Calculated properties

Calculations on Te substituting for S (site 3 of 7) in a sheet of W5S7Se3 (1 in 14) with TASK (remark: doubtful) yield an ionization energy of 5.48 eV. With GGA-PBEsol, we obtain for HfFe6Sn6(10-11) surface [P6/mmm, hexagonal] (film thickness 12.2 Å) (remark: not the ground state) a near-Fermi-level density of states (DOS, window half-width ≈ 0.2 eV) of 0.819 states/eV per atom, a degree of spin polarisation around E_F of -22.86 % and a largest local spin magnetic moment μ_spin of 2.370 Bohr magnetons.